Calculated properties

Fm-3m VN(100) on P63/mmc CuScO2(10-10) by r2SCAN+rVV10 with HSE06 band edges (remark: this method failed a lab check: a barrier's change between two metals on one substrate) -> electron Schottky barrier 1.67 eV, hole Schottky barrier 1.98 eV